{"formula": "zinc-blende cadmium monosulfide", "xc": "DFT-PBEsol", "G_Hill [GPa]": 17.51, "Young's modulus E in the Hill approximation [GPa]": 47.97, "elastic stiffness constant C11 [GPa]": 74.25, "elastic stiffness constant C12 [GPa]": 54.95, "elastic stiffness constant C44 [GPa]": 26.08, "VRH Poisson's ratio": 0.370, "observed": "CdS (P63mc): shear modulus = 15 GPa; CdS (hexagonal, P63mc): Young's modulus = 42 GPa (polycrystal, 293 K), Poisson's ratio = 0.38 (polycrystal, 293 K)"}
{"formula": "cubic zinc monoxide", "sg": "F-43m, No. 216", "xc": "PET-OMat-S (machine-learned potential)", "G_Hill [GPa]": 41.21, "Young's modulus E in the Hill approximation [GPa]": 111.7, "elastic stiffness constant C11 [GPa]": 156.9, "elastic stiffness constant C12 [GPa]": 113.7, "elastic stiffness constant C44 [GPa]": 63.39, "observed": "ZnO (P63mc): shear modulus = 47 GPa, Young's modulus = 120 GPa (303 K)"}
{"formula": "Cd2HfTiO6", "sg": "R3", "xc": "SevenNet-l3i5 (machine-learned potential)", "G_Hill [GPa]": 63.74, "Young's modulus E in the Hill approximation [GPa]": 168.2, "maximum phonon frequency at Γ (simulation cell) [1/cm]": 741.6, "VRH Poisson's ratio": 0.319, "aggregate compressional wave velocity V_P [km/s]": 5.712, "transverse elastic wave velocity in the polycrystal [km/s]": 2.942}
{"formula": "orthorhombic I2LaO2Y", "sg": "Imma, No. 74", "xc": "r2SCAN+rVV10", "G_Hill [GPa]": 23.38, "Young's modulus E in the Hill approximation [GPa]": 57.12, "maximum phonon frequency at Γ (simulation cell) [1/cm]": 554.9, "formation energy referenced to the P4/nmm phases of LaOI and YOI [meV per atom]": 12.20, "VRH Poisson's ratio": 0.222}
{"formula": "tetragonal calcium dihydride", "sg": "P4_2/mnm, No. 136", "xc": "DFT-PBE", "G_Hill [GPa]": 13.13, "Young's modulus E in the Hill approximation [GPa]": 35.38, "elastic stiffness constant C11 [GPa]": 39.00, "elastic stiffness constant C12 [GPa]": 37.21, "elastic stiffness constant C13 [GPa]": 27.18, "elastic stiffness constant C33 [GPa]": 102.3}
{"formula": "trigonal Ba2CoCuO6", "sg": "P-3m1, No. 164", "xc": "SevenNet-0 (machine-learned potential)", "G_Hill [GPa]": 20.78, "Young's modulus E in the Hill approximation [GPa]": 56.67, "maximum phonon frequency at Γ (simulation cell) [1/cm]": 549.9, "VRH Poisson's ratio": 0.363, "aggregate compressional wave velocity V_P [km/s]": 4.066, "transverse elastic wave velocity in the polycrystal [km/s]": 1.884}
{"formula": "cubic Ag3O4Sb", "sg": "P-43n, No. 218", "xc": "SevenNet-0 (machine-learned potential)", "G_Hill [GPa]": 10.93, "Young's modulus E in the Hill approximation [GPa]": 31.25, "elastic stiffness constant C11 [GPa]": 93.47, "elastic stiffness constant C12 [GPa]": 63.45, "elastic stiffness constant C44 [GPa]": 8.83, "maximum phonon frequency at Γ (simulation cell) [1/cm]": 613.5}
{"formula": "Sn7Ge", "sg": "P-43m", "xc": "PET-OMAD-S (machine-learned potential)", "G_Hill [GPa]": 18.47, "Young's modulus E in the Hill approximation [GPa]": 48.07, "ΔH_mix from the Fd-3m end members Ge and Sn [meV per atom]": 20.47, "VRH Poisson's ratio": 0.301, "Vickers hardness (empirical model) [GPa]": 2.789, "aggregate compressional wave velocity V_P [km/s]": 3.390}
{"formula": "L12 PdAu3", "sg": "Pm-3m", "xc": "PET-MAD-S 1.6 (machine-learned potential)", "G_Hill [GPa]": 28.82, "Young's modulus E in the Hill approximation [GPa]": 79.99, "ΔH_mix from the Fm-3m end members Pd and Au [meV per atom]": -80.85, "VRH Poisson's ratio": 0.388, "aggregate compressional wave velocity V_P [km/s]": 3.047, "transverse elastic wave velocity in the polycrystal [km/s]": 1.304}
{"formula": "monoclinic Ge2PdPt3Si2", "sg": "Pm, No. 6", "xc": "PET-MAD-S 1.6 (machine-learned potential)", "G_Hill [GPa]": 52.69, "Young's modulus E in the Hill approximation [GPa]": 141.4, "maximum phonon frequency at Γ (simulation cell) [1/cm]": 376.2, "formation energy referenced to the Pmn21 phases of Pd2GeSi and Pt2GeSi [meV per atom]": -15.20}
{"formula": "monoclinic Ge5SSeTe3", "sg": "Cm, No. 8", "xc": "SevenNet-l3i5 (machine-learned potential)", "G_Hill [GPa]": 12.42, "Young's modulus E in the Hill approximation [GPa]": 32.34, "VRH Poisson's ratio": 0.302, "aggregate compressional wave velocity V_P [km/s]": 2.835, "transverse elastic wave velocity in the polycrystal [km/s]": 1.511, "Θ_D (elastic) [K]": 169.3}
{"formula": "rhombohedral AuCoSi4", "sg": "R-3m, No. 166", "xc": "PET-OMat-S (machine-learned potential)", "G_Hill [GPa]": 26.03, "Young's modulus E in the Hill approximation [GPa]": 73.38, "elastic stiffness constant C11 [GPa]": 205.3, "elastic stiffness constant C12 [GPa]": 136.2, "elastic stiffness constant C13 [GPa]": 92.24, "elastic stiffness constant C33 [GPa]": 178.7}
{"formula": "tetragonal GeNi2Pt2Si3", "sg": "I4mm, No. 107", "xc": "PET-OMat-S (machine-learned potential)", "G_Hill [GPa]": 51.44, "Young's modulus E in the Hill approximation [GPa]": 139.2, "maximum phonon frequency at Γ (simulation cell) [1/cm]": 410.8, "formation energy referenced to the P4mm phases of PtNiSi2 and PtNiGe2 [meV per atom]": 7.030}
{"formula": "orthorhombic Ag2Co3CuSn2", "sg": "Pmm2, No. 25", "xc": "PET-OMat-S (machine-learned potential)", "G_Hill [GPa]": 32.69, "Young's modulus E in the Hill approximation [GPa]": 89.24, "maximum phonon frequency at Γ (simulation cell) [1/cm]": 210.3, "VRH Poisson's ratio": 0.365, "aggregate compressional wave velocity V_P [km/s]": 4.035, "transverse elastic wave velocity in the polycrystal [km/s]": 1.861}
{"formula": "hexagonal diamond (carbon)", "xc": "WC", "G_Hill [GPa]": 512.5, "Young's modulus E in the Hill approximation [GPa]": 1100, "elastic stiffness constant C11 [GPa]": 1166, "elastic stiffness constant C12 [GPa]": 102.4, "elastic stiffness constant C13 [GPa]": 7.04, "elastic stiffness constant C33 [GPa]": 1300, "observed": "C (diamond, Fd-3m): shear modulus = 520 GPa, Young's modulus = 1141 GPa (natural diamond)"}
{"formula": "rhombohedral FeO3Ti", "sg": "R32, No. 155", "xc": "MACE-MPA-0 (machine-learned potential)", "G_Hill [GPa]": 29.03, "Young's modulus E in the Hill approximation [GPa]": 82.25, "elastic stiffness constant C11 [GPa]": 207.8, "elastic stiffness constant C12 [GPa]": 146.2, "elastic stiffness constant C13 [GPa]": 134.5, "elastic stiffness constant C33 [GPa]": 238.2}
{"formula": "orthorhombic C5NbTa3Ti", "sg": "Imm2, No. 44", "xc": "PET-OMat-S (machine-learned potential)", "G_Hill [GPa]": 175.3, "Young's modulus E in the Hill approximation [GPa]": 440.1, "VRH Poisson's ratio": 0.255, "aggregate compressional wave velocity V_P [km/s]": 6.919, "transverse elastic wave velocity in the polycrystal [km/s]": 3.967, "Θ_D (elastic) [K]": 588.4}
{"formula": "orthorhombic As2In3Sb", "sg": "Cmc2_1, No. 36", "xc": "MACE-MPA-0+D3(BJ) (machine-learned potential)", "G_Hill [GPa]": 19.10, "Young's modulus E in the Hill approximation [GPa]": 50.96, "maximum phonon frequency at Γ (simulation cell) [1/cm]": 221.7, "VRH Poisson's ratio": 0.334, "Vickers hardness (empirical model) [GPa]": 2.884, "aggregate compressional wave velocity V_P [km/s]": 3.706}
{"formula": "Sn", "sg": "I4/mmm", "xc": "GFN1-xTB (tight binding)", "G_Hill [GPa]": 14.31, "Young's modulus E in the Hill approximation [GPa]": 39.37, "elastic stiffness constant C11 [GPa]": 64.38, "elastic stiffness constant C12 [GPa]": 41.26, "elastic stiffness constant C13 [GPa]": 44.80, "elastic stiffness constant C33 [GPa]": 91.12, "observed": "Sn (I41/amd): shear modulus = 19 GPa (single crystal); Sn (tetragonal, I41/amd): Young's modulus = 54.3 GPa (polycrystal)"}
{"formula": "orthorhombic Al2CoNiRh2Ti2", "sg": "Cmmm, No. 65", "xc": "PET-OMat-S (machine-learned potential)", "G_Hill [GPa]": 59.83, "Young's modulus E in the Hill approximation [GPa]": 160.6, "maximum phonon frequency at Γ (simulation cell) [1/cm]": 388.0, "formation energy referenced to the P4/mmm phases of Rh2CoNiAl4 and Rh2CoNiTi4 [meV per atom]": -24.95, "VRH Poisson's ratio": 0.342, "aggregate compressional wave velocity V_P [km/s]": 5.876}
{"formula": "orthorhombic Al3As2Sb", "sg": "Imm2, No. 44", "xc": "PET-OMAD-S (machine-learned potential)", "G_Hill [GPa]": 34.03, "Young's modulus E in the Hill approximation [GPa]": 86.00}
{"formula": "tetragonal Cd2SeTe", "sg": "P-4m2, No. 115", "xc": "bond-order (force field)", "G_Hill [GPa]": 18.78, "Young's modulus E in the Hill approximation [GPa]": 49.27, "formation energy referenced to the F-43m phases of CdTe and CdSe [meV per atom]": 8.488, "VRH Poisson's ratio": 0.312, "aggregate compressional wave velocity V_P [km/s]": 3.426, "transverse elastic wave velocity in the polycrystal [km/s]": 1.792}
{"formula": "GaAlNP", "sg": "P2221", "xc": "PET-OMAD-S (machine-learned potential)", "G_Hill [GPa]": 63.51, "Young's modulus E in the Hill approximation [GPa]": 161.4, "maximum phonon frequency at Γ (simulation cell) [1/cm]": 552.6, "VRH Poisson's ratio": 0.271, "Vickers hardness (empirical model) [GPa]": 9.589, "aggregate compressional wave velocity V_P [km/s]": 7.199}
{"formula": "rhombohedral C4GeSi4Sn", "sg": "R3m, No. 160", "xc": "PET-OMat-S (machine-learned potential)", "G_Hill [GPa]": 83.73, "Young's modulus E in the Hill approximation [GPa]": 209.8, "elastic stiffness constant C11 [GPa]": 244.8, "elastic stiffness constant C12 [GPa]": 60.68, "elastic stiffness constant C13 [GPa]": 91.51, "elastic stiffness constant C33 [GPa]": 314.9}